DFT results

## Bi2Mo3O12 [P21/c]
r²SCAN results
Pugh's ductility index (B/G): 1.84
longitudinal speed of sound: 3.82 km/s
transverse speed of sound: 2.14 km/s
mean sound velocity v_m: 2.39 km/s
Debye temperature (Θ_D): 294 K
minimum phonon thermal conductivity: 0.77 W/(m·K)

## InGaSe3 [Cmc21]
r2SCAN+rVV10 results
Pugh's ductility index (B/G): 2.42
longitudinal speed of sound: 3.16 km/s
transverse speed of sound: 1.63 km/s
mean sound velocity v_m: 1.83 km/s
Debye temperature (Θ_D): 185 K
minimum phonon thermal conductivity: 0.41 W/(m·K)

## UCo2Ge2 [I4/mmm]
r²SCAN results
remark: metallic, and in good metals electrons carry most of the heat
Pugh's ductility index (B/G): 1.90
longitudinal speed of sound: 4.68 km/s
transverse speed of sound: 2.60 km/s
mean sound velocity v_m: 2.90 km/s
Debye temperature (Θ_D): 342 K
minimum phonon thermal conductivity: 0.87 W/(m·K)

## YPt3Al2 [P63/mmc]
r²SCAN results
remark: metallic, and in good metals electrons carry most of the heat
Pugh's ductility index (B/G): 2.13
longitudinal speed of sound: 4.59 km/s
transverse speed of sound: 2.47 km/s
mean sound velocity v_m: 2.75 km/s
Debye temperature (Θ_D): 318 K
minimum phonon thermal conductivity: 0.80 W/(m·K)

## TiTaMnRh [P4mm]
r²SCAN results
remark: metallic, and in good metals electrons carry most of the heat
Pugh's ductility index (B/G): 3.16
longitudinal speed of sound: 5.34 km/s
transverse speed of sound: 2.52 km/s
mean sound velocity v_m: 2.84 km/s
Debye temperature (Θ_D): 347 K
minimum phonon thermal conductivity: 0.98 W/(m·K)

## G-phase Sc6Ni16Ge7
r²SCAN results
remark: metallic, and in good metals electrons carry most of the heat
Pugh's ductility index (B/G): 2.12
longitudinal speed of sound: 5.97 km/s
transverse speed of sound: 3.21 km/s
mean sound velocity v_m: 3.59 km/s
Debye temperature (Θ_D): 451 K
minimum phonon thermal conductivity: 1.2 W/(m·K)

## fergusonite praseodymium niobate
r²SCAN results
Pugh's ductility index (B/G): 2.71
longitudinal speed of sound: 5.23 km/s
transverse speed of sound: 2.60 km/s
mean sound velocity v_m: 2.92 km/s
Debye temperature (Θ_D): 363 K
minimum phonon thermal conductivity: 1.0 W/(m·K)

## Ba6IrAg2 [P21/c]
r²SCAN results
remark: metallic, and in good metals electrons carry most of the heat
Pugh's ductility index (B/G): 2.39
longitudinal speed of sound: 2.09 km/s
transverse speed of sound: 1.09 km/s
mean sound velocity v_m: 1.21 km/s
Debye temperature (Θ_D): 102 K
minimum phonon thermal conductivity: 0.19 W/(m·K)

## LiFePO4 [Cmcm]
r2SCAN+U results
Pugh's ductility index (B/G): 2.10
longitudinal speed of sound: 7.22 km/s
transverse speed of sound: 3.90 km/s
mean sound velocity v_m: 4.35 km/s
Debye temperature (Θ_D): 598 K
minimum phonon thermal conductivity: 1.8 W/(m·K)

## Ti2Ni2Cu2GaAl [P-4m2]
r²SCAN results
remark: metallic, and in good metals electrons carry most of the heat
Pugh's ductility index (B/G): 2.60
longitudinal speed of sound: 5.98 km/s
transverse speed of sound: 3.02 km/s
mean sound velocity v_m: 3.38 km/s
Debye temperature (Θ_D): 430 K
minimum phonon thermal conductivity: 1.2 W/(m·K)

## Sc2V2Ge2N [I4/mmm]
r²SCAN results
remark: metallic, and in good metals electrons carry most of the heat
Pugh's ductility index (B/G): 1.52
longitudinal speed of sound: 6.27 km/s
transverse speed of sound: 3.71 km/s
mean sound velocity v_m: 4.11 km/s
Debye temperature (Θ_D): 488 K
minimum phonon thermal conductivity: 1.2 W/(m·K)

## Sc2CuAu [Fm-3m]
r²SCAN results
remark: metallic, and in good metals electrons carry most of the heat
Pugh's ductility index (B/G): 2.47
longitudinal speed of sound: 4.56 km/s
transverse speed of sound: 2.34 km/s
mean sound velocity v_m: 2.62 km/s
Debye temperature (Θ_D): 296 K
minimum phonon thermal conductivity: 0.74 W/(m·K)

## Bi4SnS7 [P21/m]
r2SCAN+rVV10 results
Pugh's ductility index (B/G): 2.00
longitudinal speed of sound: 2.93 km/s
transverse speed of sound: 1.60 km/s
mean sound velocity v_m: 1.79 km/s
Debye temperature (Θ_D): 181 K
minimum phonon thermal conductivity: 0.40 W/(m·K)

## Ti5Ir6Cu [Immm]
r²SCAN results
remark: metallic, and in good metals electrons carry most of the heat
Pugh's ductility index (B/G): 2.48
longitudinal speed of sound: 5.17 km/s
transverse speed of sound: 2.65 km/s
mean sound velocity v_m: 2.97 km/s
Debye temperature (Θ_D): 362 K
minimum phonon thermal conductivity: 0.98 W/(m·K)

## AgTa3S6 [P63/mcm]
r²SCAN results
remark: metallic, and in good metals electrons carry most of the heat
Pugh's ductility index (B/G): 2.21
longitudinal speed of sound: 3.85 km/s
transverse speed of sound: 2.04 km/s
mean sound velocity v_m: 2.29 km/s
Debye temperature (Θ_D): 251 K
minimum phonon thermal conductivity: 0.60 W/(m·K)

## Ga2SeS [P-3m1]
r2SCAN+rVV10 results
Pugh's ductility index (B/G): 1.61
longitudinal speed of sound: 3.73 km/s
transverse speed of sound: 2.17 km/s
mean sound velocity v_m: 2.41 km/s
Debye temperature (Θ_D): 252 K
minimum phonon thermal conductivity: 0.55 W/(m·K)